DFT results

When ScN (Fm-3m) is measured, the density is 4.21 g/cm³ (cubic, theoretical density) and the cohesive energy is 6.7 eV per atom (rock-salt). At the r2SCAN level, rock-salt ScN (Fm-3m) shows a theoretical density of 4.30 g/cm³ and an E_coh per atom of 6.58 eV/atom.

At the r2SCAN+rVV10 level, R-3m RbDyS2(10-14) on P21/c La2SiO5(010) shows a W_sep of 0.759 J m-2, a closest atomic contact across the interface of 2.17 angstrom and an interface dipole of 0.213 eV.

According to r2SCAN+rVV10 with HSE06 band edges, Cd(0001)/rock salt-type NaCl(110) has an n-type Schottky barrier of 2.64 eV.

According to r2SCAN+rVV10, Au(001) on CaF2(111) (fluorite structure) (remark: this method failed a lab check: a work of adhesion's change between two substrates) has a W_sep of 0.440 J m-2, an adhesion work (no more than twice the surface energy of the metal) of 0.438 J m-2 and a wetting angle of 133 degrees.

At the r2SCAN+rVV10 level, rock-salt KF(100) on cubic LaN(100), coincidence cell 2 shows a W_sep of 0.279 J m-2, a closest atomic contact across the interface of 2.78 angstrom and an interface dipole of -0.826 eV.

At the r2SCAN+rVV10 with HSE06 band edges level, orthorhombic AgCuS(100) on a rhombohedral KYS2(0001) substrate shows a valence band offset of AgCuS with respect to KYS2 of 0.153 eV and a conduction band offset of AgCuS with respect to KYS2 of -1.97 eV.

At the r2SCAN+rVV10 level, Fm-3m BaS(100) on P63/mmc WS2(0001) shows a W_sep of 0.359 J m-2, a closest atomic contact across the interface of 3.37 angstrom and an interface dipole of -0.381 eV.

According to r2SCAN+rVV10, rhombohedral AgScO2(01-12) on cubic CaTe(100) has a W_sep of 0.734 J m-2, a closest atomic contact across the interface of 2.23 angstrom and an interface dipole of -0.0792 eV.

According to r2SCAN+rVV10, Pt(111)/X1 oxyorthosilicate-type La2SiO5(100) has a vertical distance across the interface of 2.27 angstrom.

At the r2SCAN+rVV10 with HSE06 band edges level, I4/mcm KN3(100) on P42/nmc ZrO2(101) shows a valence band offset of KN3 with respect to ZrO2 of 0.838 eV and a conduction band offset of KN3 with respect to ZrO2 of 0.666 eV.

At the r2SCAN level, the (121) surface of BaMg5Tl2 (Immm) shows a surface energy γ of 0.7 J m-2.

At the r2SCAN+rVV10 with HSE06 band edges level, cubic Cu3TaS4(110) on a cubic BP(110) substrate shows a valence band offset of Cu3TaS4 with respect to BP of -0.504 eV and a conduction band offset of Cu3TaS4 with respect to BP of 0.393 eV.

At the r2SCAN+rVV10 level, hexagonal BaAgP(0001) on monoclinic MgGeO3(110) shows a W_sep of 0.555 J m-2, a closest atomic contact across the interface of 2.78 angstrom and an interface dipole of -1.74 eV.

At the HSE06 with r2SCAN's spin-orbit shift level, MgPSe3 on ZrNI shows a calculated Eg(ZrNI) of 1.17 eV and a calculated Eg(MgPSe3) of 3.04 eV.

According to a dielectric-dependent hybrid + spin-orbit coupling, the YScO3–CaTiO3 heterointerface, coherently strained to (001)-oriented SrTiO3 (remark: this method failed a lab check: barrier for electrons) has a conduction band offset of CaTiO3 with respect to YScO3 of -2.86 eV.

At the r2SCAN+rVV10 with HSE06 band edges level, cubic AlAs(110) on a rhombohedral CuAlO2(01-12) substrate shows a valence band offset of AlAs with respect to CuAlO2 of 0.904 eV and a conduction band offset of AlAs with respect to CuAlO2 of -0.613 eV.